First-principles data

Within r²SCAN+rVV10, 2,4-dimethyl-1,3-pentadiene adsorbed on bare Cu(111) (intact molecule, surface coverage 1.14 nm^-2) is found to have an adsorbate charge state from Bader charge analysis (net charge, electron gain negative) of -0.03 e and a Φ(with adsorbate) − Φ(without adsorbate) of -1.38 eV.
oxygen vacancy occupied by one hydrogen atom in amorphous InGaZnO$_4$ (quench rate 270 K/ps) (mean over sites, Fermi level at the conduction band minimum, against ½O$_2$ and ½H$_2$) was studied in HISS (remark: a learned potential made the glass; not checked against measurements), where its defect formation energy, q = +1 equals 3.76 eV.
H⁺ attached to O at the 180° (010) DW in polar o-phase HfO$_2$ (Pca2_1) (defect of charge +1 at the 3-coordinated O site (0.25, 0.75, 0.25) in paraelectric parent coordinates, one per 53 Å² of Pbca-like wall, tetragonal pattern inverted, polar layers unshifted, oxygen traversing the cation plane as the wall advances) was studied in r²SCAN+rVV10 (remark: not checked against measurements), where its pristine-wall migration barrier for the same area of wall equals 0.826 eV.
Within ωB97X-D3(BJ), gaseous RuCpCl(CO) (name: carbonylchloro(cyclopentadienyl)ruthenium) is found to have a zero-point energy of 2.593 eV.
NF$_3$ adsorbed on Ru(0001) precovered with 1 ML H in fcc hollows (intact molecule, surface coverage 0.99 nm^-2) was studied in r²SCAN+rVV10 (remark: not checked against measurements), where its adsorption energy, negative when adsorption is favourable equals -0.21 eV.
Within DD-PBE0 on HSE06 geometries, B on Si's site next to a vacancy of Si in zinc-blende SiGe in F-43m (an ordered alloy, charge -1, spin 1, about Cs symmetry, nucleus: Si with 4 Ge at 2.40 to 2.42 Å, 4.44 Å from the atom with the most spin, mean of 2 alike) (remark: the isotropic part lacks core polarization) is found to have an isotropic hyperfine interaction with the ²⁹Si nucleus of -12.3 MHz and an A$_{dip}$(²⁹Si) (A∥ = A$_{iso}$ + 2A_dip) of -2.94 MHz.
electron-impact ion-pair formation from gas-phase TiClI giving TiI⁺ and Cl⁻ was studied in ωB97M-V//ωB97X-D3(BJ) (remark: not checked against measurements), where its thermochemical threshold at 0 K equals 8.24 eV.
The [0$\bar{1}$1] step (for a miscut toward (100)) on the (211) surface of molybdenum in Im$\bar{3}$m (vicinal model: unreconstructed (833), single-height steps, terrace width = 9.9 Å) was studied in RPBE on rescaled PBEsol geometries (remark: the same calculation in r2SCAN+rVV10 missed its lab check; depends on the convention for the terraces' area, here their perpendicular projection), where its formation energy per step-edge period equals 417 meV and its E$_{step}$ per unit length equals 92.9 meV/Å.
Within LAK on r²SCAN geometries, an O vacancy (charge +1; the missing O was bonded to 2 Ga and 1 Zn; nearest metals Ga at 1.6 Å, Zn at 1.8 Å, Ga at 2.1 Å, Zn at 3.4 Å and Zn at 3.4 Å) in a-GaZnO (Ga:Zn = 1:5) (remark: not checked against measurements; a learned potential made the glass; this form is never the stable one in HSE06) is found to have an rms width of the whole ESR spectrum from In, Ga and H hyperfine coupling of 68.8 mT, an rms EPR linewidth ΔB$_{rms}$ (whole pattern, In, Ga and H hyperfine structure, top-contributing nucleus left out) of 1.3 mT and a spin-density participation ratio normalised to a cell of about 150 atoms of 0.053.
The reaction [C6H5S]* + MoO2Cl2 → Cl* + [C6H5S]MoO2Cl at a full inhibitor layer of benzenethiol (bound by PhSH + OH* → C6H5S* + H2O; 2.7 per nm²), less one molecule per cell, on amorphous Al$_2$O$_3$ with 7.2 OH/nm² (surface cell area 1.11 nm², p = 10 Pa) was studied in transition-state theory on HSE06-D3(BJ)//r²SCAN+rVV10 (remark: not checked against measurements; from a constrained structure, not a true saddle; one patch of a glass that a learned potential made; the slab has a lower form; the true top may be higher; with estimated vibrations), where its log10 of the net rate per site in s⁻¹ at 250 °C, ignoring competing reactions equals 4.2, its log10 of the net rate per site in s⁻¹ at 400 °C, ignoring competing reactions equals 3.8 and its log10 of the net rate per site in s⁻¹ at 550 °C, ignoring competing reactions equals 3.2.
Within RPBE//rev-vdW-DF2, the reaction SiH4* → SiH3* + H* on Si-terminated CoSi2(111) precovered with 3.6 CO per nm² (slab area 1.12 × 10⁻¹⁴ cm² per cell) (remark: not checked against measurements) is found to have a Δ$_r$E for separately adsorbed species of -0.21 eV.
P substituting for Zr ($\mathrm{P_{Zr}}$) in ordered Hf$_{0.5}$Zr$_{0.5}$O$_2$ in P$\bar{1}$ (alloy with an ordered atomic arrangement) was studied in r²SCAN with HSE06 band edges (remark: this method missed its lab check on levels), where its ZPL for capture of a valence-band hole (initial charge state -1) equals 2.73 eV, its Franck–Condon relaxation energy on hole trapping by the -1 charge state equals 1.17 eV, its mean phonon energy ħω for hole capture at q = -1 equals 73 meV, its lower limit of the Huang-Rhys parameter for hole capture at q = -1 equals 16.0, its classical energy barrier for hole capture by multiphonon emission at charge -1 equals 0.52 eV and its emission FWHM at room temperature for hole capture in charge state -1 equals 0.73 eV.
dual cation-doped m-HfO$_2$ (P21/c) with Al on 12.5% and Ti on 6.25% of cation sites and charge-compensating vacancies on 3.12% of O sites (no applied stress, one SQS realization with cell contents Hf$_{26}$Al$_4$Ti$_2$O$_{62}$) was studied in r²SCAN+rVV10 (remark: not checked against measurements; the polar phase is strongly distorted), where its relative energy with respect to the ferroelectric Pca2_1 phase equals -60.2 meV per formula unit.
Tetrakis(dimethylamido)hafnium adsorbed on a full inhibitor layer of CF3COOH (bound by CF3COOH → C2OF3* + O* + ½ H2; 3.4 per nm²) on bare W(110) (1.48 nm² cell, gas at 10 Pa) was studied in transition-state theory on r²SCAN+rVV10 (remark: not checked against measurements; the adsorbed precursor is ionized, so this holds only at about one per cell; with estimated vibrations), where its log10 of the equilibrium fractional coverage by the intact molecule at 250 °C, ignoring reactions equals -3.5.
planar-constrained hexagonal h-ZnO with 25% of the cations replaced by Li and 25% by Sc (no applied stress, one SQS realization with cell contents Zn$_{24}$Li$_{12}$Sc$_{12}$O$_{48}$) was studied in HSE06 on r²SCAN+rVV10 geometries (remark: this method missed its lab check), where its calculated E$_{gap}$ (counting any defect levels) equals 2.94 eV.
Within HSE06 (partly with r²SCAN force constants) + T-matrix and Boltzmann transport, Mg substituting for Si ($\mathrm{Mg_{Si}}$) in 4H-carborundum in P6$_3$mc (polytype 4H, cubic (k) Si site, charge state -2, N$_{def}$ = 1E20 cm^-3, direction-averaged, carrier scattering of phonons omitted) (remark: the same calculation in r2SCAN missed its lab check on dopants that give free carriers; the defect's scattering is probably a little low) is found to have a phonon thermal conductivity at room temperature with defect-induced force-constant changes but no mass difference of 307 W/(m·K).
Ge substituting for In ($\mathrm{Ge_{In}}$) in indium mononitride (q = +1, without phonon-carrier scattering, orientational average) was studied in HSE06 (partly with r²SCAN force constants) + T-matrix and Boltzmann transport (remark: the same calculation in r2SCAN missed its lab check on dopants that give free carriers; the defect's scattering is probably a little low), where its k$_L$ (300 K, defect conc. 1e17 cm⁻³) equals 132 W/(m·K), its phonon thermal conductivity at room temperature and a defect density of 1 × 10¹⁸ cm⁻³ equals 130 W/(m·K), its κ$_{lat}$(300 K) at a defect concentration of 1×10¹⁹ cm⁻³ equals 116 W/(m·K), its κ$_{latt}$(300 K) at a defect concentration of 1×10²⁰ cm⁻³ equals 76.8 W/(m·K) and its lattice thermal conductivity (LTC) with 1 × 10^21 defects/cm^3 at room temperature equals 34.2 W/(m·K).
a 3-atom Rh cluster on bare ZrN(100) (unreacted with the surface) was studied in PBEsol (remark: the same calculation in r2SCAN+rVV10 missed its lab check), where its energy of the heaped or upright form less the flat-lying form equals 0.89 eV.
AlHMe2 adsorbed on amorphous HfO2 with 6.7 OH per nm² (intact molecule, surface coverage 0.84 nm^-2) was studied in HSE06-D3//r²SCAN+rVV10 (remark: not checked against measurements; one small patch, and a learned potential made the glass; counts from the monomer, though the vapour can be largely dimers), where its adsorption energy, negative when adsorption is favourable equals -2.30 eV.
Within rev-vdW-DF2, C$_2$H$_2$ adsorbed on the (10$\bar{1}$2) facet of NbSi$_2$ with Si as the terminating layer (remark: this method missed its lab check on binding energies) is found to have a ΔG of adsorption at 200 °C and a pressure of 10 Pa, harmonic adsorbate model of -1.39 eV, a ΔG of adsorption at 300 °C and a pressure of 10 Pa, harmonic adsorbate model of -1.13 eV and a ΔG of adsorption at 400 °C and a pressure of 10 Pa, harmonic adsorbate model of -0.87 eV.
wurtzite-type Al$_{0.75}$Sc$_{0.25}$N with boron substituted on 8.33% of the cation sites (cell relaxed to zero stress, single Al$_{32}$Sc$_{12}$B$_4$N$_{48}$ SQS, all units switched together via the layered hexagonal phase) was studied in r²SCAN+rVV10, where its volume per cation at the transition state equals 21.06 Å3, its transition-state c/a ratio equals 1.306 and its calculated E$_{gap}$ (at the transition state) equals 2.16 eV.
Within harmonic transition-state theory on RPBE//rev-vdW-DF2, the cleavage of Al(CH$_3$)$_3$* into Al(CH$_3$)$_2$* and CH$_3$* on the aluminum-terminated (001) face of theta-CuAl$_2$ already bearing 6.8 adsorbed CH$_3$ per square nanometer (slab area 1.46 × 10⁻¹⁴ cm² per cell) (remark: the surface itself rearranges; the layer rearranges into a higher form than its reference, and a lower one may exist) is found to have a lg(k$_{rev}$/s⁻¹) at 300 °C, site-normalised, unit coverages of 7.5 and a log10 of the reactive uptake coefficient at 300 °C, excluding site blocking by the layer of -28.1.
Within rev-vdW-DF2 on r²SCAN+rVV10 geometries, the reaction Si-H + H2O → Si-OH + H2 of one molecule with one Si-H bond in amorphous SiN:H containing 20 at.% hydrogen (modeled as Si$_{44}$N$_{62}$H$_{26}$) (H bound to 1 Si is displaced from Si with 1 H and 3 N ligands, at a single representative 1.47 Å bond) (remark: barely checked against measurements; the glass is a bond-switching model; probably about 0.2 eV too low, to judge by coupled cluster on molecules) is found to have an E$_{TS}$ (vs. free gas + empty glass) of 1.42 eV and a transition-state energy above the molecule's lowest state beside the bond of 2.15 eV.
The reaction N-H* + SiMe2(NMe2)2 → N-SiMe2(NMe2)* + HNMe2 (first ligand exchange) on β-Si$_3$N$_4$(0001) terminated with 6.0 NH$_2$ and 6.0 NH groups per nm² (slab model with a 1.50 nm² lateral cell) was studied in HSE06-D3(BJ)//r²SCAN+rVV10 (remark: r2SCAN+rVV10 missed its lab check on barriers), where its transition-state energy relative to the adsorbed state equals 1.73 eV, its E$_{TS}$ relative to separated reactants equals 1.07 eV, its E$_a$,rev (from adsorbed products) equals 1.94 eV and its overall energy barrier including desorption (largest rise from any state to a later one) equals 1.73 eV.
the unimolecular decomposition of AlH(SH)(g) to Al(SH)(g) and H(g) was studied in r²SCAN-D4//ωB97X-D3(BJ) (remark: not checked against measurements), where its bond dissociation energy (BDE) at 0 K equals 2.03 eV.
Within B3LYP-D4/C-PCM, Si–O bond cleavage in SiH(OH)$_2$–OSiH$_3$ (hydrogen silsesquioxane cluster model) by HF with H$_3$O⁺ in aqueous solution (associative route in 1 M pre-associated etchant with 3 extra explicit solvent waters) (remark: this method missed its lab check) is found to have a free-energy increase ΔG at 25 °C between the two states identified by ωB97M-V as setting the barrier of 64.5 kJ/mol.
Within r²SCAN+rVV10//rev-vdW-DF2, Ir(cyclo[CCHCHCHCH]) on the Ir(111) surface (remark: the same calculation in rev-vdW-DF2 missed its lab check) is found to have a formation energy, ΔE$_{form}$, using solid Ir, CH$_4$ gas and H$_2$ gas as references of 6.57 eV.
Ge$_3$Sc$_5$ in P6$_3$/mcm (after r2SCAN structural relaxation) was studied in r2SCAN, where its average Fermi velocity equals 2.13 ×10⁵ m/s.
Within transition-state theory on HSE06-D3(BJ)//r²SCAN+rVV10, the reaction HfCp2Cl2 → Hf(C5H5)2Cl* + Cl* (HfCp2Cl2 = dichlorobis(cyclopentadienyl)hafnium) on amorphous TiO2 with 4.1 OH per nm² (1.46 nm² cell, gas at 10 Pa) (remark: r2SCAN+rVV10 missed its lab check on sticking probabilities; one patch of a glass that a learned potential made; the product can fall back, so it assumes a further step that takes 1 s) is found to have a log10 of the net rate per site in s⁻¹ at 150 °C, ignoring competing reactions of 1.3, a log10 of the net rate per site in s⁻¹ at 250 °C, ignoring competing reactions of 0.7, a log10 of the net rate per site in s⁻¹ at 350 °C, ignoring competing reactions of -1.6 and a log10 of the net rate per site in s⁻¹ at 450 °C, ignoring competing reactions of -3.4.
the Si-terminated C54-TiSi$_2$(111) surface with one Si atom at 0.6 Å depth replaced by Ta (lattice parameters a < b < c) was studied in rev-vdW-DF2 (remark: the clean surface is partly reconstructed), where its vertical position of Ta above the clean surface's outermost atoms equals -0.67 Å, its off-centre displacement of the tantalum atom equals 0.24 Å, its nearest Ta–Ti separation equals 2.57 Å, its nearest Ta–Si separation equals 2.61 Å, its Bader effective charge of Ta equals 0.13 e and its maximum displacement of the host atoms equals 0.53 Å.
The reaction GeH3CH3(g) → GeH2CH3* + H* (dissociative adsorption) at the two atoms of one dimer (bare Si and bare Si) on otherwise Cl-passivated Si(001)-2×1 surface (slab model with a 2.36 nm² lateral cell) was studied in RPBE//r²SCAN+rVV10 (remark: not checked against measurements), where its E$_{ads}$ before reaction (negative = bound) equals -0.19 eV and its energy change on going from the separated reactants to the product equals -1.79 eV.
the reaction Mo(NH2)(OH)* → Mo(NH2)* + OH* on Mo/N-terminated β-Mo2N(001) was studied in harmonic transition-state theory on optB88-vdW//rev-vdW-DF2 (remark: the same calculation in rev-vdW-DF2 missed its lab check on barriers; the program warned about an electronic state), where its base-10 logarithm of the forward reaction rate constant in s⁻¹ at 200 °C equals -3.1, its base-10 logarithm of the forward reaction rate constant in s⁻¹ at 300 °C equals -0.3, its base-10 logarithm of the forward reaction rate constant in s⁻¹ at 400 °C equals 1.7 and its lg(k$_{rev}$/s⁻¹) at 300 °C, site-normalised, unit coverages equals 9.3.